Simulation summary

* LaPSZn (R3̄m, No. 166), neutral Zn-site vacancy, cell size N_atoms = 32: HSE06 (remark: doubtful: the moment doesn't fit the electron count, so bands are partly filled on this k-mesh) calculated largest spacing between adjacent energy levels near the Fermi level 1.043 eV, calculated HOMO-LUMO energy gap ΔE_HL 0.000 eV, net spin magnetization integrated over the cell 1.5 Bohr magnetons, maximum local spin moment 0.166 Bohr magnetons